r2SCAN+rVV10 gives CuInTe2(001) [I-42d] on Ge(100) [Fd-3m] a shortest distance across of 2.39 Å.